Q: What does DFT-r2SCAN give for a neutral Al-on-As antisite (AlAs) (next to 1 Al and 3 Ga) in GaAlNAs in Cm (36-site supercell, all Δμ = 0 relative to the elemental phases)?
A: The formation energy is 2.08 eV.